compound; symmetry; case; functional; remark; result
hexagonal LiMnBO3; -; substitutional Zn impurity at the Li site (Zn_Li), 1/6 substitution; DFT (PBEsol); not the ground state; substitutional energy 3.60 eV
MgY2; Cmcm; (001) surface, 8.1 Å film; DFT (PBEsol); -; specific surface energy 1.06 J/m^2
V2WMoTe8; P3m1; neutral missing vanadium atom (Va_V) (site 1 of 2), pure-element reservoirs, 48-atom supercell; r2SCAN+rVV10; doubtful; defect formation enthalpy ΔH_f 2.83 eV
Li2BaSiSSe3; Cm; -; HSE06 hybrid DFT; doubtful: it includes the strain energy of another functional's geometry; formation energy -1.41 eV per atom
VSn2; P6222; -; DFT (PBEsol); -; "N(E) within ~0.2 eV of E_F 0.737 states/eV per atom; degree of spin polarisation around E_F 28.07 %; maximum local spin moment 0.474 μB"
Sc8BiSb3S4; Fmm2; -; HSE06 hybrid DFT; -; calculated energy gap 0.00 eV
Zr3MoRh2; P-3m1; substitutional Au impurity at the Rh site (Au_Rh) (site 1 of 3), 1/12 substitution; TM; doubtful: it includes the strain energy of another functional's geometry; substitutional energy 0.89 eV
Rb3BiF6; R3; -; HSE06 hybrid DFT; -; "cell parameter a 6.834 Å; unit-cell parameter c 16.91 Å"
In6GaNAs6; Cm; neutral missing In atom (v_In) (site 5 of 6), 42-site supercell; mBEEF; doubtful; "net magnetic moment of the simulation cell (spin only) 0.352 μB; maximum local spin moment 0.081 μB"
Ga2Al4AsSb5; P3m1; neutral Ga-on-Al antisite defect (Ga_Al) (site 3 of 4), pure-element reservoirs, 36-atom supercell; PET-OMat-S (machine-learned potential); -; defect formation enthalpy ΔH_f 0.19 eV
RhCoRu2Ni2; Cm; -; DFT (PBEsol); doubtful: it relaxed to a cell whose proportions differ from the given one's by over 8%; calculated energy gap 0.00 eV
Pt4Cu5(0 0 1) surface; I4/mmm; 7.6 Å thick; HSE06 hybrid DFT; -; WF 5.17 eV
MgPt2In; I4/mmm; neutral Pt-on-Mg antisite defect (Pt_Mg), pure-element reservoirs, 32-atom supercell; r2SCAN meta-GGA; -; defect formation enthalpy ΔH_f 0.99 eV
Ag4CuIn(1 1 0) surface; P4/mmm; 6.3 Å thick; HISS; doubtful; N(E) within ~0.2 eV of E_F 0.381 states/eV per atom
Li3Ba2TaN4; C2/c; -; DFT (PBEsol); -; atomic volume 15.1 Å³/atom
Co3Zn(11-20) surface; R-3m; 6.3 Å thick; DFT (PBEsol); -; "N(E) within ~0.2 eV of E_F 1.033 states/eV per atom; degree of spin polarisation around E_F -64.41 %; maximum local spin moment 1.851 μB"